We ran r2SCAN meta-GGA on AlIn$_{3}$P$_{4}$ [Pm] (in the In$_{3}$AlAs$_{4}$ lattice) and found that its nearest-neighbor distance averaged over all atoms is 2.544 Å and its avg. NN distance at the P site (4 neighbors) is 2.598 Å.
We ran r2SCAN meta-GGA on tantalum monophosphide [P$\bar{6}$m2] ((11$\bar{2}$0) plane strained biaxially by -2.25%, remaining dimensions unchanged) and found that its nearest-neighbor distance averaged over all atoms is 2.487 Å, its shortest P–X distance (X in the first shell) is 2.487 Å and its distance from P to its farthest first-shell neighbor is 2.496 Å.
We ran r2SCAN meta-GGA on HfN$_{5}$Ti$_{4}$ [I4/m] ((100) plane strained biaxially by -4.5%, remaining dimensions unchanged) and found that its nearest-neighbor distance averaged over all atoms is 2.038 Å, its shortest N–X distance (X in the first shell) is 2.017 Å and its distance from N to its farthest first-shell neighbor is 2.171 Å.
We ran DFT (PBE) on B$_{2}$CoFe [P2$_{1}$/m] ((001) plane strained biaxially by +1.6%, remaining dimensions unchanged) and found that its nearest-neighbor distance averaged over all atoms is 1.974 Å, its shortest B–X distance (X in the first shell) is 1.829 Å and its distance from B to its farthest first-shell neighbor is 1.838 Å.
When a 2D slab of SeSnTe is calculated with DFT (PBE), the nearest-neighbor distance averaged over all atoms is 2.839 Å, the height difference Δz between the highest and lowest atoms is 3.408 Å, the unit cell dimension a is 3.988 Å and the avg. NN distance at the Sn site (6 neighbors) is 2.867 Å.
When Mn$_{3}$Pt [Pm$\bar{3}$m] (in the PtNi$_{3}$ lattice) is calculated with DFT (PBEsol), the nearest-neighbor distance averaged over all atoms is 2.546 Å and the avg. NN distance at the Mn site (12 neighbors) is 2.546 Å.
We ran r2SCAN meta-GGA on GePd$_{2}$Sn [Pmn2$_{1}$] (uniaxially strained by -3% along [100], zero transverse strain) and found that its nearest-neighbor distance averaged over all atoms is 2.564 Å, its shortest Sn–X distance (X in the first shell) is 2.668 Å and its distance from Sn to its farthest first-shell neighbor is 3.078 Å.
We ran rev-vdW-DF2 on HfSe$_{4}$Ta [P$\bar{3}$m1] (strained +1.2% in shear between [11$\bar{2}$0] and [0001]) and found that its nearest-neighbor distance averaged over all atoms is 2.638 Å, its shortest Ta–X distance (X in the first shell) is 2.627 Å and its distance from Ta to its farthest first-shell neighbor is 2.629 Å.
We ran DFT (PBEsol) on Pt3NiGe2Si2 [Pm] (-4.5% biaxial strain in the (001) plane, other dimensions held) and found that its nearest-neighbor distance averaged over all atoms is 2.359 Å, its shortest Pt–X distance (X in the first shell) is 2.363 Å and its distance from Pt to its farthest first-shell neighbor is 2.884 Å.
We ran DFT (PBE) on a 2D slab of tungsten(IV) selenide and found that its nearest-neighbor distance averaged over all atoms is 2.550 Å, its height difference Δz between the highest and lowest atoms is 3.361 Å, its unit cell dimension a is 3.322 Å and its avg. NN distance at the Se site (3 neighbors) is 2.550 Å.
We ran DFT (PBE) on a 2D slab of MoTe$_{4}$W (strained +1.6% along both in-plane axes) and found that its nearest-neighbor distance averaged over all atoms is 2.743 Å, its height difference Δz between the highest and lowest atoms is 3.576 Å, its shortest Mo–X distance (X in the first shell) is 2.742 Å and its distance from Mo to its farthest first-shell neighbor is 2.744 Å.
We ran DFT (PBEsol) on Mo5CrN6 [C2/m] (-3% biaxial strain in the (001) plane, other dimensions held) and found that its nearest-neighbor distance averaged over all atoms is 2.069 Å, its shortest Mo–X distance (X in the first shell) is 2.070 Å and its distance from Mo to its farthest first-shell neighbor is 2.157 Å.